Simulation summary

We ran r2SCAN+rVV10 on the reaction O-Y(MeCp)2* + H2O → O-Y(MeCp)(OH)* + MeCpH (co-reactant's ligand exchange; following O-H* + Y(MeCp)3 → O-Y(MeCp)2* + MeCpH; the grafted Y is bonded to one O and one OH of the surface) on hydroxylated bixbyite Y2O3(111) with 3.1 bridging OH/nm² (1.94 nm² slab cell) (remark: not checked against measurements) and found that its adsorption energy before reaction, E(adsorbed) − E(separated) is -1.08 eV, its reaction energy from separated reactants to separated products is 0.35 eV, its reaction energy for the lowest-energy site found, between separated reactants and separated products is -0.51 eV, its reaction energy ΔE, separated reactants → adsorbed products (before desorption) is -0.26 eV and its E_des (product) is 0.61 eV.